Ti$_{3}$MoRh$_{2}$ (#123) was studied in r2SCAN, where its near-Fermi-level density of states (DOS, window half-width ≈ 0.2 eV) equals 0.629 states/eV per atom, its orientationally averaged unscreened plasma frequency equals 3.751 eV, its basal-plane Drude plasma energy ħω_p equals 4.021 eV, its Drude plasma energy ħω_p along the c axis equals 3.144 eV, its directionally averaged resistivity–mean free path product equals 13.38 10⁻¹⁶ Ω m² and its bulk resistivity × MFP, basal plane equals 11.49 10⁻¹⁶ Ω m².
Mg$_{2}$ScCu (#216) was studied in rev-vdW-DF2, where its near-Fermi-level density of states (DOS, window half-width ≈ 0.2 eV) equals 0.586 states/eV per atom and its mean Fermi speed equals 4.256 10⁵ m/s.
Within HSE06, NiGe3Se2Te2 (Cm) (on the lattice of SnGe3Se2Te2) is found to have a near-Fermi-level density of states (DOS, window half-width ≈ 0.2 eV) of 0.132 states/eV per atom.
Within GAM, NiInAs (#129) is found to have a near-Fermi-level density of states (DOS, window half-width ≈ 0.2 eV) of 0.447 states/eV per atom.
Within HSE06, NiCuPb2 (P-3m1) (on the lattice of NiCuSb2) is found to have a near-Fermi-level density of states (DOS, window half-width ≈ 0.2 eV) of 0.309 states/eV per atom and a mean Fermi speed of 11.55 10⁵ m/s.
MoGa$_{3}$ (#221) was studied in HSE06, where its near-Fermi-level density of states (DOS, window half-width ≈ 0.2 eV) equals 0.433 states/eV per atom, its spin polarisation of the electronic states near the Fermi level equals -7.14 % and its maximum local spin moment equals 1.656 μB.
WCu$_{2}$ (#191) was studied in BEEF-vdW, where its near-Fermi-level density of states (DOS, window half-width ≈ 0.2 eV) equals 0.992 states/eV per atom and its mean Fermi speed equals 2.710 10⁵ m/s.
Within PBEsol, V5Au (Cmmm) is found to have a near-Fermi-level density of states (DOS, window half-width ≈ 0.2 eV) of 0.942 states/eV per atom, a G$_{Hill}$ of 76.22 GPa, a Young's modulus (Voigt–Reuss–Hill average) of 203.2 GPa, a Hill-averaged Poisson ratio of 0.333, a longitudinal sound velocity v$_{l}$ (polycrystalline) of 5.744 km s⁻¹ and a transverse sound velocity v$_{t}$ of the polycrystalline aggregate of 2.873 km s⁻¹.
Within r²SCAN+SOC, Hf2Ni (I4/mcm) is found to have a near-Fermi-level density of states (DOS, window half-width ≈ 0.2 eV) of 0.857 states/eV per atom.
Within HSE06, Sc$_{4}$SiSe$_{3}$ (#139) (-1% [100] uniaxial strain) is found to have a near-Fermi-level density of states (DOS, window half-width ≈ 0.2 eV) of 0.313 states/eV per atom, an energy relative to the unstrained structure of 1.329 meV/atom and an applied uniaxial stress (σ > 0 for tension) of -2.151 GPa.
Within r2SCAN, PtAu (#166) is found to have a near-Fermi-level density of states (DOS, window half-width ≈ 0.2 eV) of 0.529 states/eV per atom, a mean Fermi speed of 7.015 10⁵ m/s, an orientationally averaged unscreened plasma frequency of 6.926 eV, a basal-plane Drude plasma energy ħω_p of 7.242 eV, a Drude plasma energy ħω_p along the c axis of 6.245 eV and a directionally averaged resistivity–mean free path product of 8.569 10⁻¹⁶ Ω m².
TiNb3B4 (Pmm2) was studied in LDA, where its near-Fermi-level density of states (DOS, window half-width ≈ 0.2 eV) equals 0.282 states/eV per atom.